First-principles data

| formula | case | functional | average bond distance ⟨r⟩ to the surrounding host atoms for Be in the second atomic plane [Å] | mean length of the Be atom's bonds to the host in the fourth atomic layer [Å] | d_avg of the Be–host bonds with Be in atomic layer 6 [Å] | mean length of the Be atom's bonds to the host (in the eighth atomic layer) [Å] | mean length of the Be atom's bonds to the host (in the tenth atomic layer) [Å] |
|---|---|---|---|---|---|---|---|
| GaP(001)-2×2:H | neutral Be atom on Ga's site, one H atom per surface dimer, 1.18 nm² supercell | r²SCAN+rVV10 | 2.20 | 2.17 | 2.21 | 2.20 | 2.21 |